First-principles data

We ran PBEsol on Pt3O4 (space group Pm-3n) (r2SCAN structure) and found that its product of bulk resistivity and electron mean free path, ρ₀λ, for constant mean free path is 16.8 ×10⁻¹⁶ Ω m².
We ran scalar-relativistic r2SCAN on a pair of neutral Ne and Cl atoms in vacuum (lowest unrestricted SCF solution located) and found that its expectation value of the S² operator with the atoms 0.9 Å apart is 0.75, its expectation value of the S² operator with the atoms 1 Å apart is 0.75, its expectation value of the S² operator with the atoms 1.1 Å apart is 0.75, its expectation value of the S² operator with the atoms 1.2 Å apart is 0.75, its expectation value of the S² operator with the atoms 1.3 Å apart is 0.75 and its expectation value of the S² operator with the atoms 1.4 Å apart is 0.75.
When a C atom (in C9H17HfN2O3; bonded to 2 H, N and O) of the adsorbed product of the step O-Hf(C5H5)(NMe2)2* + O3 → O-Hf(C5H5)(NMe2)(NMeCH2-OOOH)* (earlier: HfCp(NMe2)3 binds at O-H and loses NMe2 as HNMe2) on hydroxylated monoclinic HfO2(-111), with 2.3 terminal OH and 2.3 bridging OH per nm² (coverage 0.76 per nm²) is calculated with PBEsol ΔSCF on r2SCAN+rVV10 geometries (remark: not checked against measurements; the product may have lower forms), the ΔBE(C 1s) vs. C bonded to 3 H and 1 N in HfCp(NMe2)3(g) is 1.21 eV.
We ran rev-vdW-DF2 on N2/β-Mo2N(001) (mixed Mo/N termination) (remark: this method missed its lab check) and found that its energy of adsorption (negative = exothermic) is -1.45 eV and its ΔE_form (ref. NH3(g) and H2(g)) is 0.24 eV.
When the first transition state in the aqueous cleavage of the Si-N bond of SiF3-NH2 (a cluster model of silicon nitride) by HF with H3O⁺ (3 further explicit waters, etchant at 1 mol/L, its parts already together, associative path; at this point: Si-F forms and 2 H transfers) is calculated with ωB97M-V/SMD//B3LYP-D4, the WBI of the Si–N bond to the leaving group is 0.80, the IAO atomic charge at the Si centre is 2.07 e, the q_IAO(leaving N) is -1.02 e and the Wiberg bond order (WBO) of the forming silicon–fluorine bond is 0.14.
We ran B3LYP-D4/C-PCM with no outer waters on aqueous [VO(C2H5NO2)(OH)2(H2O)2]⁺ (distorted octahedral, singlet, ligand bound by 1 carboxyl O, protonated at amine N; ligand, in any protonation state: glycinate) and found that its O–H bond length for the most positively charged H is 0.971 Å, its ZPVE is 427.9 kJ mol⁻¹ and its V coordination number is 6.
We ran HSE06 on hexagonal PtLi (space group P-6m2, No. 187) (geometry optimized at the r²SCAN level) and found that its (ρ₀λ)_a, constant mean free path is 7.13 ×10⁻¹⁶ Ω m², its resistivity–mean free path product for transport along c, constant-λ approximation is 32.1 ×10⁻¹⁶ Ω m² and its resistivity times electron mean free path (same λ for all states, from the directional mean of the conductivity) is 9.63 ×10⁻¹⁶ Ω m².
When fcc Rh symmetric tilt Σ5 (310)/[001] GB with Mo solute (solute coverage of one atom per 0.91 nm²) is calculated with r2SCAN (remark: not checked against measurements), the surface segregation energy from a substitutional site in bulk Rh, solute at its most stable site on either fracture surface (negative if bound) is -0.32 eV.
When loss of H from cyclo[C(C(C)(CH3))CHCHC(CH2)CHCH]* to the surface, giving cyclo[C(C(C)(CH3))CHCHC(CH)CHCH]* + H*, on Ru(10-11) is calculated with harmonic transition-state theory on r2SCAN+rVV10//rev-vdW-DF2 (remark: the same calculation in rev-vdW-DF2 missed its lab check on barriers), the log10(k_1/s⁻¹), forward step, T = 200 °C is 9.2, the log10(k_1/s⁻¹), forward step, T = 300 °C is 9.9, the log10(k_1/s⁻¹), forward step, T = 400 °C is 10.3 and the base-10 logarithm of the per-site reverse rate constant in s⁻¹ at 300 °C and unit coverages is 7.7.
When SiCl3OC(CH3)(CHC(CH3)(O))* on mixed Ni/Si-terminated NiSi(111) is calculated with optB88-vdW//rev-vdW-DF2 (remark: the same calculation in rev-vdW-DF2 missed its lab check on binding energies; a lower, chelated state may have been missed), the adsorption Gibbs free energy ΔG_ads(T, p) at T = 200 °C and p = 10 Pa, harmonic approximation is -0.79 eV, the adsorption Gibbs free energy ΔG_ads(T, p) at T = 300 °C and p = 10 Pa, harmonic approximation is -0.48 eV and the adsorption Gibbs free energy ΔG_ads(T, p) at T = 400 °C and p = 10 Pa, harmonic approximation is -0.17 eV.
When Sb3 cluster on Mo(110) (most stable 3D or vertical isomer) is calculated with r2SCAN+rVV10, the minimum Sb-Sb interatomic distance in the cluster is 2.76 Å, the d_min to surface Mo is 2.66 Å, the Bader charge transfer from the cluster to the support (positive when the cluster loses electrons) is -0.69 e, the net Hirshfeld spin moment of the cluster is 0.0 μB and the adhesion energy of the cluster to the support, without cluster relaxation energy (positive = attractive) is 6.56 eV.
When a Zn atom (bonded to 4 O at 1.97 to 1.99 Å) in amorphous InGaZnO4 generated with a cooling rate of 3 K/ps (undefected host, quenched structure no. 8) is calculated with LAK on r2SCAN geometries (remark: such values missed their lab check; a learned potential made the glass), the QCC C_Q for Zn-67 is -16.9 MHz.
We ran ωB97M-V//r2SCAN+rVV10 on the reaction SiHCl(g) + H* → SiH2Cl* (insertion in a surface bond) at a surface Si atom on H-covered 4H-SiC(0001) (0.98 nm² cell) (remark: not checked against measurements) and found that its activation energy with respect to the adsorbed reactant is 0.24 eV, its TS energy vs. separated reactants is -0.11 eV and its reverse activation barrier E_a(rev) is 1.70 eV.
We ran HISS on one added water molecule (whole or as two hydroxyls) in amorphous In-Zn oxide (In:Zn = 5:1) (at a site beside a void where it rests at charge 0 as two hydroxyls, with O bonded to In at 2.23 Å, In at 2.32 Å, In at 2.50 Å, and O bonded to In at 2.14 Å, In at 2.31 Å, In at 2.41 Å) (remark: a learned potential made the glass; not checked against measurements, and a related check on crystals missed; one site in one model) and found that its energy of two hydroxyls relative to the intact molecule is -0.56 eV.
We ran harmonic transition-state theory on r2SCAN+rVV10//rev-vdW-DF2 on the reaction ScCl3* → ScCl2* + Cl* on Al/Sc-terminated Al3Sc(111) precovered with 10.3 Sc per nm² (1.16 nm² cell) (remark: the same calculation in rev-vdW-DF2 missed its lab check on clean surfaces' barriers; may be too fast, as any rise to the separated fragments isn't counted) and found that its log10 of the reactive sticking probability at 300 °C is 0.0.
We ran ωB97X-D3(BJ) on gaseous LaCp3⁻ (doublet, anion of: tris(cyclopentadienyl)lanthanum) and found that its shortest La–C bond length (central atom to ligand) is 2.839 Å, its longest La(center)–C(ligand) distance is 2.856 Å and its Cp(centroid)–La–Cp(centroid) angle is 120 deg.